Computed values

At the HSE06 level, Cd2HgZnS4 (R3m) shows a computed Eg^dir of 1.619 eV.